First-principles data

Q: What does r²SCAN+U give for SrGdMnGeO6 [P2_1]?
A: The maximum atomic magnetic moment μ_max is 6.87 μB, the μ_0M_s is 0.31 T and the energy change from FM to the most stable non-FM ordering is -3 meV per magnetic atom.